Computed values

Ti10BC5Si4 (space group P2/m); r²SCAN; mean distance from C to its 6 nearest neighbours 2.138 Å; mean distance from B to its 6 nearest neighbours 2.162 Å
Hf₄NbMoC₅N (space group P1); r²SCAN; mean distance from C to its 6 nearest neighbours 2.273 Å
YSc₂Hf₃C₆ (space group C2/m); r²SCAN; mean distance from C to its 6 nearest neighbours 2.364 Å
Ca3La6B2CSn3 (space group C2/m); r²SCAN; mean distance from C to its 6 nearest neighbours 2.559 Å; mean distance from B to its 6 nearest neighbours 2.632 Å
Ti2V2SiC2 (space group C2/m); r²SCAN; mean distance from C to its 6 nearest neighbours 2.071 Å; mean distance from Si to its 6 nearest neighbours 2.531 Å